We ran hybrid DFT (HSE06) on Mg₃K₂CsF₉ (Cmcm, #63) and found that its theoretical band gap is 8.50 eV.
When Pb₃Mg₃Lu₂ (P6₃/mcm, #193) is calculated with DFT (r2SCAN), the volume is 26.6 Å³ per atom.
We ran DFT (r2SCAN) on ThTeS (P6̄2m, #189) and found that its bulk modulus is 87 GPa.
We ran an optimally tuned hybrid on TiCr₂O₈ (C2/m, #12) and found that its theoretical band gap is 2.85 eV.